Simulation summary

Calculations on Al2Ga2InAs5 (Imm2) with DFT (r2SCAN) yield a min. optical phonon freq. at Γ (imag. as negative) of 53.32 cm-1, an isotropic average of the lattice thermal conductivity tensor at 300 K of 20.83 W/mK and a direction-averaged lattice contribution to the thermal conductivity at 300 K with every element isotopically pure of 21.00 W/mK.
Calculations on AlCuNiIr (F-43m) with hybrid DFT (HSE06) yield a min. optical phonon freq. at Γ (imag. as negative) of 179.1 cm-1.
Calculations on Ga2SiS (I-42d) with PET-OMAD-S+D3(BJ) (machine-learned potential) yield a min. optical phonon freq. at Γ (imag. as negative) of 71.78 cm-1, an isotropic average of the lattice thermal conductivity tensor at 300 K of 15.83 W/mK, a κ_lat ⊥ c at 300 K of 15.98 W/mK, a c-axis phonon thermal conductivity κph at T = 300 K of 15.51 W/mK and a direction-averaged lattice contribution to the thermal conductivity at 300 K with every element isotopically pure of 16.17 W/mK.
Calculations on AlV3 (Pm-3n) (+0.75% uniaxial deformation along [110]) with DFT (PBEsol) yield a min. optical phonon freq. at Γ (imag. as negative) of 116.0 cm-1.
Calculations on In2MgP2 (P6_3/mmc) with DFT (PBEsol) yield a min. optical phonon freq. at Γ (imag. as negative) of 34.42 cm-1.
With DFT (r2SCAN), we obtain for MoP2 (C2/m) (fixed NbP2 cell) a min. optical phonon freq. at Γ (imag. as negative) of 166.3 cm-1.
Calculations on Au3Ni (P4/mmm) with DFT (PBEsol) yield a min. optical phonon freq. at Γ (imag. as negative) of 75.76 cm-1.
With DFT (r2SCAN), we obtain for GaAl3P2As2 (Pmm2) a min. optical phonon freq. at Γ (imag. as negative) of 89.43 cm-1, an isotropic average of the lattice thermal conductivity tensor at 300 K of 41.42 W/mK and a direction-averaged lattice contribution to the thermal conductivity at 300 K with every element isotopically pure of 41.90 W/mK.